1. Fe4Ni [#87]: MACE-MPA-0 (machine-learned potential) bulk modulus B0 183 GPa [measured: Fe0.8Ni0.2 (alloy, ε (hcp), P63/mmc): bulk modulus 171.8 GPa (high-pressure phase, extrapolated to zero pressure, diamond-anvil XRD)]
2. boron nitride (BN) [#187]: rVV10 bulk modulus B0 136 GPa [measured: BN (4-coordinate): bulk modulus 369 GPa]
3. ordered Sb2Se1.5Te1.5 [#6]: MACE-MPA-0+D3(BJ) (machine-learned potential) bulk modulus B0 37 GPa
4. face-centered cubic palladium: DFT (LDA) bulk modulus B0 234 GPa [measured: bulk modulus 180 GPa (fcc)]
5. K4PtPd [R-3m]: PET-MAD-S 1.6 (machine-learned potential) bulk modulus B0 17 GPa
6. ordered NaBr0.5Cl0.5 [#123]: PBEsol+D3(BJ) bulk modulus B0 30 GPa
7. VZn3Zr2 [#166]: PET-OMat-S (machine-learned potential) bulk modulus B0 97 GPa
8. Al3AsSb2 [#156]: DFT-PBEsol bulk modulus B0 58 GPa
9. LiNaO6Ta2 [#65]: DFT (LDA) bulk modulus B0 164 GPa
10. AlAs2Ga2Sb [#119]: PET-OMat-S+D3(BJ) (machine-learned potential) bulk modulus B0 62 GPa
11. ordered Sr0.5Ca0.5Cd [#225]: MACE-MPA-0 (machine-learned potential) bulk modulus B0 26 GPa
12. BiGeSbTe4 [#160]: rev-vdW-DF2 bulk modulus B0 34 GPa
13. MoSeTe [#62]: PET-OMat-S+D3(BJ) (machine-learned potential) bulk modulus B0 54 GPa
14. NSeTa [#129]: PET-OMat-S (machine-learned potential) bulk modulus B0 167 GPa
15. platinum dibismuthide (PtBi2) [#139]: DFT-PBE bulk modulus B0 51 GPa
16. Fe2PdRu [#123]: MACE-MPA-0 (machine-learned potential) (remark: not the ground state) bulk modulus B0 167 GPa
17. AlN3Sc2 [#12]: MACE-MPA-0 (machine-learned potential) bulk modulus B0 219 GPa
18. MgIn [R-3m]: DFT-PBEsol bulk modulus B0 46 GPa
19. In2Al2P3As [Cmm2]: GFN1-xTB (tight binding) bulk modulus B0 68 GPa
20. N3Sc2Y [#15]: DFT-PBEsol bulk modulus B0 194 GPa
21. Cd2V2O7 [C2/m]: MACE-MPA-0 (machine-learned potential) bulk modulus B0 81 GPa
22. Al5Ni2 [#12]: PET-OMat-S (machine-learned potential) bulk modulus B0 108 GPa
23. LiNa3Nb2O12Sb2 [#146]: MACE-MPA-0 (machine-learned potential) bulk modulus B0 127 GPa
24. CdMg2S3Se3Zn3 [#157]: PET-OMAD-S (machine-learned potential) bulk modulus B0 58 GPa